First-principles data

orthorhombic CuZnAlSb2 [Pmmm, #47] by DFT (LDA) -> energy of formation 0.2 eV per atom